Simulation summary

## orthorhombic barium disulfide (BaS2) (Cmmm, No. 65), (100) face, 8.6 Å thick layer
LAK results
remark: doubtful: it includes the strain energy of another functional's geometry
surface energy: 0.87 J/m²

## trigonal Al3 Cu1 Ni1(11-20) surface (P3m1, No. 156), 4.1 Å thick layer
PET-OMat-S (machine-learned potential) results
surface energy: 1.38 J/m²

## rhombohedral Ga1 In1 Te2(11-20) surface (R-3m, No. 166), 6.4 Å thick layer
r²SCAN results
remark: doubtful: it includes the strain energy of another functional's geometry
surface energy: 0.30 J/m²

## orthorhombic iron diarsenide (FeAs2) (Pnnm, No. 58), (100) face, 13.1 Å thick layer
SevenNet-l3i5 (machine-learned potential) results
surface energy: 1.51 J/m²

## orthorhombic Ni3 Sn1(100) surface (Pmmn, No. 59), 4.2 Å thick layer
r²SCAN results
remark: doubtful: it includes the strain energy of another functional's geometry
surface energy: 1.51 J/m²

## cubic palladium diselenide (PdSe2) (Pa-3, No. 205), (100) face, 12.4 Å thick layer
PET-OMat-S (machine-learned potential) results
surface energy: 0.20 J/m²

## magnesium metagermanate ilmenite(0001) surface, 9.3 Å thick layer
r²SCAN results
surface energy: 1.14 J/m²

## monoclinic gallium oxide(001) surface, 16.9 Å thick layer
PBEsol results
surface energy: 1.24 J/m²

## monoclinic Ge2 S1 Te1(010) surface (Cm, No. 8), 4.0 Å thick layer
LDA results
remark: doubtful: it includes the strain energy of another functional's geometry
surface energy: 0.40 J/m²

## orthorhombic Al1 As2 In2 Sb1(100) surface (Imm2, No. 44), 8.5 Å thick layer
PW91 results
remark: doubtful: it includes the strain energy of another functional's geometry
surface energy: 0.44 J/m²

## Ni2SeS (P-6m2), (11-20) surface, 5.4 Å film
PBE results
surface energy: 0.44 J/m²

## rutile-type tungsten dioxide(001) surface, 6.8 Å thick layer
PBE results
surface energy: 1.54 J/m²

## K2PtSi2 (P-3m1), (11-20) surface, 8.6 Å film
r²SCAN results
remark: doubtful: the cells may differ in a second way, such as a distortion that only some of them made, so their differences needn't come from the stated change
surface energy: 0.20 J/m²

## orthorhombic Cd3 S1 Se2(100) surface (Imm2, No. 44), 8.6 Å thick layer
PBE results
surface energy: 0.28 J/m²

## tetragonal germanium arsenide(100) surface, 16.8 Å thick layer
r²SCAN results
remark: doubtful: it includes the strain energy of another functional's geometry
surface energy: 0.62 J/m²

## LaScAl2O6 (Imm2), (100) surface, 5.3 Å film
LDA results
remark: doubtful: it includes the strain energy of another functional's geometry
surface energy: 1.47 J/m²

## tetragonal thallium indium diselenide(101) surface (I4/mcm, No. 140), 5.2 Å thick layer
LDA results
remark: doubtful: it includes the strain energy of another functional's geometry
surface energy: 0.38 J/m²

## cubic zinc telluride (ZnTe) (F-43m, No. 216), (110) face, 10.7 Å thick layer
PBEsol results
surface energy: 0.34 J/m²
measured: surface energy 0.56 J/m² ((110) face, fracture energy, fracture experiments)

## ilmenite-type cadmium metastannate(11-20) surface, 5.5 Å thick layer
PBEsol results
surface energy: 1.09 J/m²

## tetragonal calcium molybdate (CaMoO4) (I41/a, No. 88), (001) face, 8.3 Å thick layer
r²SCAN results
surface energy: 0.56 J/m²

## Cu3Ti-type Cu3Sn(100) surface, 4.3 Å thick layer
PBE results
remark: doubtful: it includes the strain energy of another functional's geometry
surface energy: 1.00 J/m²

## trigonal Mg2 S3 Sn1(10-10) surface (P-3m1, No. 164), 6.6 Å thick layer
optB86b-vdW results
remark: doubtful: it includes the strain energy of another functional's geometry
surface energy: 0.73 J/m²

## monoclinic Al2 B3 P5(010) surface (Cm, No. 8), 6.8 Å thick layer
WC results
remark: doubtful: it includes the strain energy of another functional's geometry
surface energy: 1.11 J/m²

## TiPtSi2 (Pmn21), (100) surface, 6.1 Å film
MACE-MPA-0 (machine-learned potential) results
surface energy: 1.19 J/m²

## FeB-type YNi(010) surface, 8.1 Å thick layer
PBEsol results
surface energy: 1.44 J/m²

## CoCuGeSi (Pmn21), (010) surface, 5.6 Å film
WC results
remark: doubtful: it includes the strain energy of another functional's geometry
surface energy: 1.85 J/m²

## Cd3SeS2 (Imm2), (100) surface, 10.4 Å film
r²SCAN results
surface energy: 0.43 J/m²

## monoclinic Al5 As6 In1(010) surface (Cm, No. 8), 18.3 Å thick layer
PET-OMAD-S (machine-learned potential) results
surface energy: 0.77 J/m²

## cubic iron (Fe) (Fm-3m, No. 225), (111) face, 3.9 Å thick layer
r²SCAN results
remark: doubtful
surface energy: 2.80 J/m²
measured: Fe (phase not stated): mean surface energy 2.08 J/m² (at the melting point)

## hexagonal Al1 Sc2(11-20) surface (P63/mmc, No. 194), 7.3 Å thick layer
PBE results
surface energy: 1.28 J/m²

## AgCuS (Cmcm), (100) surface, 7.8 Å film
PBEsol results
surface energy: 0.30 J/m²

## hexagonal Mo1 N2 Ti1(11-20) surface (P-6m2, No. 187), 7.2 Å thick layer
PET-OMAD-S (machine-learned potential) results
surface energy: 2.31 J/m²